DFT results

r²SCAN run on Rb4Hg2O (space group C2/m) finished: E_f = -0.56 eV per atom